DFT results

We ran HSE06 hybrid DFT on Cu3NbS2Te2 in Cmm2 and found that its theoretical E_gap is 1.72 eV.
We ran r2SCAN meta-GGA on Al2GeSe in I-42d (+2% biaxial strain in the (001) plane) and found that its theoretical E_gap is 1.57 eV.
When AuAsTe₄ in C2/m ([100] axis strained uniaxially by -0.75%) is calculated with r2SCAN meta-GGA, the theoretical E_gap is 0.00 eV.
When Fe₇Co in R3̄m is calculated with HSE06 hybrid DFT, the theoretical E_gap is 0.00 eV.
We ran HSEsol on ordered Sc₀.₆Ga₀.₂Al₀.₂N in R3m and found that its theoretical E_gap is 3.42 eV.
When Ti₄ZrN₄ in I4/m ((001) biaxial strain, ε∥ = -4.5%, ε⊥ = 0) is calculated with HSE06 hybrid DFT, the theoretical E_gap is 0.00 eV.
When YErC₄ in Cmmm (lattice fixed to that of LaYC₄) is calculated with HSEsol, the theoretical E_gap is 0.00 eV.
We ran vdW-DF-cx on Zn3SiGe2P6 in C2 and found that its theoretical E_gap is 0.35 eV.